First-principles data

[GGA-PBEsol] Ga2AsSe (space group P4/mmm): formation energy per atom = -0.26 eV atom⁻¹
[r2SCAN+U] CaMnP2O7 (space group P-1): formation energy per atom = -2.78 eV atom⁻¹
[r2SCAN meta-GGA] V2CN (space group R-3m): formation energy per atom = -0.87 eV atom⁻¹
[r2SCAN+rVV10] AgTe2 (space group Pa-3): formation energy per atom = -0.03 eV atom⁻¹
[HSE06 hybrid DFT] BaZr(BO3)2 (space group R-3c): formation energy per atom = -3.07 eV atom⁻¹
[r2SCAN+U] ordered Ba0.125Sr1.875CuO3 (space group C2): formation energy per atom = -2.36 eV atom⁻¹
[r2SCAN meta-GGA] BiCuPtS2 (space group Cmc21): formation energy per atom = -0.34 eV atom⁻¹
[r2SCAN+rVV10] Ti3Ge (space group Cmcm), no spin: formation energy per atom = -0.47 eV atom⁻¹
[HSE06 hybrid DFT] TiGeO3 (space group I4/m): formation energy per atom = -2.27 eV atom⁻¹
[r2SCAN meta-GGA] Sr2LuRuO6 (space group P21/c): formation energy per atom = -2.75 eV atom⁻¹
[r2SCAN meta-GGA] TbMgGa3 (space group I-4m2): formation energy per atom = -0.48 eV atom⁻¹
[r2SCAN meta-GGA] CuHg2InS4 (space group Pmn21): formation energy per atom = -0.43 eV atom⁻¹
[r2SCAN+rVV10] In5As3S3 (space group Pmm2): formation energy per atom = -0.49 eV atom⁻¹
[r2SCAN+rVV10] TlInS2-III (space group P63/mmc): formation energy per atom = -0.71 eV atom⁻¹
[r2SCAN meta-GGA] CaY2Te4 (space group P2/m): formation energy per atom = -1.75 eV atom⁻¹
[B3LYP] Y4BiIn3(AsO4)8 (space group I-42m): formation energy per atom = -1.97 eV atom⁻¹
[r2SCAN+rVV10] Re4As6Se3 (space group R3m): formation energy per atom = -0.25 eV atom⁻¹
[GGA-PBEsol] RbCeTe2 (space group R-3m): formation energy per atom = -1.26 eV atom⁻¹
[r2SCAN+rVV10] Cu2SnSeS2 (space group Cc): formation energy per atom = -0.40 eV atom⁻¹
[HSE06+D3] Cu2In2Te3S (space group C2): formation energy per atom = -0.38 eV atom⁻¹
[r2SCAN meta-GGA] DyPd5Ga (space group P4/mmm): formation energy per atom = -0.76 eV atom⁻¹
[HSE06 hybrid DFT] BeGeAs2 (space group I-42d): formation energy per atom = -0.25 eV atom⁻¹
[r2SCAN meta-GGA] CaNb2O6 (space group Pnma): formation energy per atom = -3.12 eV atom⁻¹; vs measured: CaNb2O6 (Pbcn): formation enthalpy = -2675.2 kJ/mol (298 K)
[r2SCAN meta-GGA] Ag3AsSe4 (space group Pmn21): formation energy per atom = -0.11 eV atom⁻¹
[r2SCAN meta-GGA] Rh36PtSn23 (space group R3): formation energy per atom = -0.31 eV atom⁻¹
[r2SCAN meta-GGA] Pt15Sc16RhO56 (space group R-3m): formation energy per atom = -2.15 eV atom⁻¹
[r2SCAN meta-GGA] Sr3Mg4Si4 (space group Immm): formation energy per atom = -0.42 eV atom⁻¹
[r2SCAN+rVV10] Pd4Cu5Al (space group P-1): formation energy per atom = -0.31 eV atom⁻¹
[r2SCAN+rVV10] RuCd8In15Ge8As32 (space group I-4): formation energy per atom = -0.21 eV atom⁻¹
[r2SCAN meta-GGA] ZrFeAl (space group Amm2): formation energy per atom = -0.40 eV atom⁻¹
[r2SCAN+rVV10] ScGa(BO3)2 (space group R-3): formation energy per atom = -2.86 eV atom⁻¹
[r2SCANh] Mg8Al16Ge8PN31 (space group Cm): formation energy per atom = -1.11 eV atom⁻¹